First-principles data

* gaseous WCl(OH), name: chloro(hydroxo)tungsten: binary-encounter-Bethe (BEB) theory on G0W0 levels//ωB97X-D3(BJ) (remark: not checked against measurements; a ground state's spin is unsure) peak total electron-impact ionisation cross-section 11.7 Å², incident electron energy at maximum ionization cross section 67 eV
* gaseous Al(MeCp)Me, name: methyl(methylcyclopentadienyl)aluminium: binary-encounter-Bethe (BEB) theory on Hartree-Fock orbitals with an ωB97M-V threshold (remark: this method missed its lab check) peak total electron-impact ionisation cross-section 19.9 Å²
* gaseous SnMe(NH2)3, name: triamido(methyl)tin: binary-encounter-Bethe (BEB) theory on G0W0 levels//ωB97X-D3(BJ) (remark: this method missed its lab check) peak total electron-impact ionisation cross-section 15.9 Å²
* gaseous ZnI, name: zinc monoiodide: binary-encounter-Bethe (BEB) theory on Hartree-Fock orbitals with an ωB97M-V threshold (remark: this method missed its lab check) peak total electron-impact ionisation cross-section 8.64 Å²
* gaseous CFBr2I, name: dibromofluoroiodomethane: binary-encounter-Bethe (BEB) theory on Hartree-Fock orbitals with an ωB97M-V threshold (remark: this method missed its lab check) peak total electron-impact ionisation cross-section 14.6 Å²
* gaseous S(NEtMe)2, name: bis(ethylmethylamido)sulfur: binary-encounter-Bethe (BEB) theory on G0W0 levels//ωB97X-D3(BJ) (remark: this method missed its lab check) peak total electron-impact ionisation cross-section 26.9 Å²
* gaseous AlCl2(NH3), name: amminedichloroaluminium: binary-encounter-Bethe (BEB) theory on Hartree-Fock orbitals with an ωB97M-V threshold (remark: this method missed its lab check) peak total electron-impact ionisation cross-section 12.5 Å²
* gaseous La(NH2)(OiPr)2, name: amidodiisopropoxolanthanum: binary-encounter-Bethe (BEB) theory on Hartree-Fock orbitals with an ωB97M-V threshold (remark: not checked against measurements) peak total electron-impact ionisation cross-section 27.0 Å², incident electron energy at maximum ionization cross section 78 eV
* gaseous GeEt2, name: diethylgermanium: binary-encounter-Bethe (BEB) theory on Hartree-Fock orbitals with an ωB97M-V threshold (remark: this method missed its lab check) peak total electron-impact ionisation cross-section 15.3 Å²
* gaseous CHFBrI, name: bromofluoroiodomethane: binary-encounter-Bethe (BEB) theory on G0W0 levels//ωB97X-D3(BJ) (remark: this method missed its lab check) peak total electron-impact ionisation cross-section 12.4 Å²
* gaseous BFCl2, name: dichlorofluoroborane: binary-encounter-Bethe (BEB) theory on G0W0 levels//ωB97X-D3(BJ) (remark: this method missed its lab check) peak total electron-impact ionisation cross-section 8.85 Å²
* gaseous PMe2(tBu), name: (tert-butyl)dimethylphosphine: binary-encounter-Bethe (BEB) theory on Hartree-Fock orbitals with an ωB97M-V threshold (remark: this method missed its lab check) peak total electron-impact ionisation cross-section 20.1 Å²